Formula; Symmetry; Theory; Remark; Largest site-resolved magnetic moment [Bohr magnetons]; μ_0M_s [T]; Modulus of the electron spin polarization P(E_F) [%]; Ferromagnetic stabilization energy relative to the lowest competing magnetic order [meV per magnetic atom]
tetragonal Eu₂Pd₄PtAu; #123; r²SCAN; the magnetic order is undecided; 6.53; 0.00; 0.0; -3